We ran transition-state theory on rev-vdW-DF2//r2SCAN+rVV10 on bis(diethylamino)silane adsorbed on a full inhibitor layer of aniline (bound by aniline → C6H6N* + ½ H2; 5.4 per nm²) on clean Cu(111) surface (A = 1.48 nm², P = 10 Pa) (remark: not checked against measurements; with estimated vibrations) and found that its common logarithm of the fraction of sites occupied by the intact molecule at equilibrium at 250 °C, disregarding reactions is -10.9. When H2 adsorbed on amorphous SiO2 with 4.1 OH per nm², carrying the product of O-H* + Ru(acac)2(CO)2 → O-Ru(acac)(CO)2* + Hacac (A = 1.45 nm², P = 10 Pa) is calculated with transition-state theory on rev-vdW-DF2//r2SCAN+rVV10 (remark: not checked against measurements; one patch of a glass that a learned potential made; the precursor's own reaction is doubtful; the slab has a lower form), the common logarithm of the fraction of sites occupied by the intact molecule at equilibrium at 250 °C, disregarding reactions is -4.9. We ran transition-state theory on r2SCAN+rVV10 on GaCl3 adsorbed on a full inhibitor layer of butanethiol (bound by BuSH → C4H9S* + ½ H2; 5.6 per nm²), less one molecule per cell, on TiN(100) (clean surface) (A = 1.78 nm², P = 10 Pa) (remark: not checked against measurements; the reference layer relaxed to a lower form; with estimated vibrations) and found that its common logarithm of the fraction of sites occupied by the intact molecule at equilibrium at 250 °C, disregarding reactions is -8.1. We ran transition-state theory on optB88-vdW//r2SCAN+rVV10 on tetrakis(ethylmethylamido)hafnium adsorbed on a full inhibitor layer of butanethiol (bound by BuSH → C4H9S* + ½ H2; 6.1 per nm²) on clean W(110) surface (A = 1.48 nm², P = 10 Pa) (remark: not checked against measurements; with estimated vibrations) and found that its common logarithm of the fraction of sites occupied by the intact molecule at equilibrium at 250 °C, disregarding reactions is -9.7. We ran transition-state theory on HSE06-D3(BJ)//r2SCAN+rVV10 on triisobutylaluminium adsorbed on amorphous Si₃N₄, surface groups: 4.3 NH₂/nm² + 4.3 NH/nm² (A = 2.33 nm², P = 10 Pa) (remark: not checked against measurements; one patch of a glass that a learned potential made; the slab has a lower form) and found that its common logarithm of the fraction of sites occupied by the intact molecule at equilibrium at 250 °C, disregarding reactions is 0.0. We ran transition-state theory on optB88-vdW//r2SCAN+rVV10 on tris(acetylacetonato)ruthenium adsorbed on bare Co(0001) (1.47 nm² cell, gas at 10 Pa) (remark: not checked against measurements; crowded by its periodic images; the adsorbed molecule has a nearly broken bond) and found that its common logarithm of the fraction of sites occupied by the intact molecule at equilibrium at 250 °C, disregarding reactions is 0.0. When B2H6 adsorbed on Ge(100)-(2×1), with one H on each dimer atom (1.28 nm² cell, gas at 10 Pa) is calculated with transition-state theory on ωB97M-V//r2SCAN+rVV10 (remark: not checked against measurements), the common logarithm of the fraction of sites occupied by the intact molecule at equilibrium at 250 °C, disregarding reactions is -8.1. We ran transition-state theory on r2SCAN+rVV10 on tetrakis(dimethylamido)hafnium adsorbed on a full inhibitor layer of benzotriazole (bound by benzotriazole + OH* → C6H4N3* + H2O; 4.2 per nm²), less one molecule per cell, on amorphous HfO₂ with 6.7 OH/nm² (A = 1.19 nm², P = 10 Pa) (remark: not checked against measurements; one patch of a glass that a learned potential made; with estimated vibrations) and found that its common logarithm of the fraction of sites occupied by the intact molecule at equilibrium at 250 °C, disregarding reactions is -8.5. We ran transition-state theory on rev-vdW-DF2//r2SCAN+rVV10 on TaCl5 adsorbed on a full inhibitor layer of (dimethylamino)trimethylsilane (bound by SiMe3(NMe2) → SiC5H14N* + ½ H2; 1.9 per nm²), less one molecule per cell, on clean Ru(0001) surface (A = 1.57 nm², P = 10 Pa) (remark: not checked against measurements; with estimated vibrations) and found that its common logarithm of the fraction of sites occupied by the intact molecule at equilibrium at 400 °C, disregarding reactions is 0.0. When tricarbonyl(trimethylenemethane)ruthenium adsorbed on a full inhibitor layer of acetic acid (bound by AcOH → C2H3O2* + ½ H2; 7.2 per nm²) on clean Pt(111) surface (A = 1.67 nm², P = 10 Pa) is calculated with transition-state theory on optB88-vdW//r2SCAN+rVV10 (remark: not checked against measurements; with estimated vibrations), the common logarithm of the fraction of sites occupied by the intact molecule at equilibrium at 250 °C, disregarding reactions is -10.2. When tetrakis(dimethylamido)hafnium adsorbed on a full inhibitor layer of pyridine (bound by pyridine → pyridine*; 1.9 per nm²) on native-oxide model for ruthenium consisting of a disordered RuO₂ layer on Ru(0001) with 3.8 OH per square nanometre (A = 1.57 nm², P = 10 Pa) is calculated with transition-state theory on optB88-vdW//r2SCAN+rVV10 (remark: not checked against measurements; its electronic state is in doubt; one patch of a glass that a learned potential made; the reference layer relaxed to a lower form; with estimated vibrations), the common logarithm of the fraction of sites occupied by the intact molecule at equilibrium at 250 °C, disregarding reactions is -2.6. When MoF6 adsorbed on a full inhibitor layer of (dimethylamino)trimethylsilane (bound by SiMe3(NMe2) → SiC5H14N* + ½ H2; 2.0 per nm²), less one molecule per cell, on bare Mo(110) (1.54 nm² cell, gas at 10 Pa) is calculated with transition-state theory on optB88-vdW//r2SCAN+rVV10 (remark: not checked against measurements; with estimated vibrations), the common logarithm of the fraction of sites occupied by the intact molecule at equilibrium at 400 °C, disregarding reactions is 0.0. We ran transition-state theory on rev-vdW-DF2//r2SCAN+rVV10 on RuO4 adsorbed on Si₀.₅Ge₀.₅(100)-(2×1):H (1 H per dimer atom) (A = 1.22 nm², P = 10 Pa) (remark: not checked against measurements; a lower, reacted state exists; one random arrangement of the alloy) and found that its common logarithm of the fraction of sites occupied by the intact molecule at equilibrium at 250 °C, disregarding reactions is -7.9. We ran transition-state theory on HSE06-D3(BJ)//r2SCAN+rVV10 on H2 adsorbed on a full inhibitor layer of butyl(dimethylamino)dimethylsilane (bound by SiMe2(nBu)(NMe2) + H* → SiC6H15* + C2H7N; 2.7 per nm²) on amorphous Al₂O₃ with 7.2 OH/nm² (A = 1.11 nm², P = 10 Pa) (remark: r2SCAN+rVV10 missed its lab check on layers' densities and losses; one patch of a glass that a learned potential made; the slab has a lower form) and found that its common logarithm of the fraction of sites occupied by the intact molecule at equilibrium at 250 °C, disregarding reactions is -9.2. We ran transition-state theory on HSE06-D3(BJ)//r2SCAN+rVV10 on (1-ethyl-1,4-cyclohexadiene)(ethylbenzene)ruthenium adsorbed on wz-CoO(0001) with 5.7 bridging OH nm⁻², as a model of the native oxide on cobalt (A = 1.40 nm², P = 10 Pa) (remark: not checked against measurements; crowded by its periodic images) and found that its common logarithm of the fraction of sites occupied by the intact molecule at equilibrium at 250 °C, disregarding reactions is -5.3. We ran transition-state theory on optB88-vdW//r2SCAN+rVV10 on tetrakis(dimethylamido)hafnium adsorbed on a full inhibitor layer of butanethiol (bound by BuSH + NH2* → C4H9S* + NH3; 3.4 per nm²), less one molecule per cell, on 2×1 reconstruction of Si(100) with one NH₂ and one H coadsorbed on each dimer and NH₂ at the same end of every dimer in a row (A = 1.18 nm², P = 10 Pa) (remark: not checked against measurements; with estimated vibrations) and found that its common logarithm of the fraction of sites occupied by the intact molecule at equilibrium at 250 °C, disregarding reactions is -5.0. We ran transition-state theory on rev-vdW-DF2//r2SCAN+rVV10 on trimethoxy(propyl)silane adsorbed on clean c-TaN(100), distorted (A = 1.54 nm², P = 10 Pa) (remark: not checked against measurements; a structure isn't fully relaxed; its electronic state is in doubt; the ideal slab's distortion is peculiar to this cell) and found that its common logarithm of the fraction of sites occupied by the intact molecule at equilibrium at 250 °C, disregarding reactions is 0.0.